Formula & Space group & System & Theory & Substitution energy [eV] \\
\hline
Co3NiSi8 & Pm-3m & Sn substituting for Si, 1 in 16 & LDA & 1.65 \\